{"compound": "LaRu₃GeSi", "space_group": "P-6c2, no. 188", "method": "r2SCAN", "remark": "doubtful: it includes the strain energy of another functional's geometry", "ΔHf [eV atom⁻¹]": -0.56}
{"compound": "rock-salt TiN", "space_group": "Fm-3m", "system": "(110) surface, 5.9 Å film", "method": "PW91", "remark": "doubtful: it includes the strain energy of another functional's geometry", "surface energy [J m-2]": 2.88}